Calculated properties

formula & symmetry & system & functional & volume per atom [Å³ per atom] \\
\hline
AgAlSSe & Cc & -0.75% biaxial strain in the (010) plane & MACE-MPA-0 (machine-learned potential) & 23.4 \\
ordered Zr$_{0.5}$Ti$_{0.5}$O$_{2}$ & Cmmm, No. 65 & - & PET-MAD-S 1.6 (machine-learned potential) & 11.6 \\